DFT results

| formula | space group | functional | result |
|---|---|---|---|
| KCuCo3O8 | C2/m | r2SCAN+U | nearest neighbours (Co–O) 1.85 Å; nearest neighbours (Cu–O) 1.95 Å; nearest neighbours (K–O) 2.77 Å |
| orthorhombic RbGdHgSe$_{3}$ | Cmcm | r2SCAN+rVV10 | distance to the next valence band of its spin 0.03 eV |
| monoclinic Na$_{4}$Ca$_{2}$SiP$_{4}$ | Cc | r2SCAN meta-GGA | field gradient Vzz (Si) -0.98 ×10²¹ V/m²; field gradient's asymmetry (Si) 0.78 |
| hexagonal ScMn$_{6}$Sn$_{2}$Ge$_{4}$ | P6/mmm | r2SCAN meta-GGA | states at the Fermi level per eV per atom of its element (Sc 3d) 0.38; states at the Fermi level per eV per atom of its element (Mn 3d) 0.51; states at the Fermi level per eV per atom of its element (Sn 5s) 0.011; states at the Fermi level per eV per atom of its element (Sn 5p) 0.23; states at the Fermi level per eV per atom of its element (Ge 4s) 0.024; states at the Fermi level per eV per atom of its element (Ge 4p) 0.14 |
| trigonal SrPaUS$_{6}$ | P$\bar{3}$1c | r2SCAN+rVV10 | distance to the next valence band of its spin 0.00 eV; distance to the valence top of the other spin 0.55 eV |
| hexagonal ScHf$_{3}$Ti$_{2}$ | P$\bar{6}$2m | r2SCAN meta-GGA | resistivity times mean free path along worst axis 28.4 ×10⁻¹⁶ Ω m² |
| tetragonal CsRbEu$_{2}$Bi$_{2}$ | P4mm | HSE06 hybrid DFT | calculated band gap 1.18 eV |
| orthorhombic AmZrO$_{3}$ | Pnma | r2SCAN meta-GGA | volume 13.8 Å³/atom |
| tetragonal SrAg$_{2}$V$_{4}$O$_{12}$ | P4/nbm | r2SCAN meta-GGA | mean electron effective mass 11.00 m_e |
| NiAu2GaO6 | C2/c | r2SCAN+U | nearest neighbours (Ni–O) 1.86 Å; nearest neighbours (Au–O) 1.97 Å; nearest neighbours (Ga–O) 1.97 Å |
| K2LiMnH6 | P-3m1 | r2SCAN meta-GGA | Curie Weiss temperature 0.32 K |
| orthorhombic Y$_{3}$Ni$_{6}$Zn$_{5}$ | Immm | r2SCAN meta-GGA | permittivity at 633 nm (ε1) -5.5; permittivity at 633 nm (ε2) 18 |
| triclinic lithium cadmium borate | P$\bar{1}$ | r2SCAN meta-GGA | distance to the next valence band 0.20 eV |
| tetragonal CoBe$_{12}$ | I4/mmm | r2SCAN meta-GGA | permittivity at 633 nm (ε1) 3.7; permittivity at 633 nm (ε2) 19 |
| NaRhF4 | P21/c | r2SCAN meta-GGA | distance to the next valence band 0.00 eV |
| Tb4PdGa12 | Im-3m | r2SCAN meta-GGA | nearest neighbours (Pd–Ga) 2.55 Å; nearest neighbours (Ga–Ga) 2.76 Å; nearest neighbours (Tb–Ga) 3.03 Å |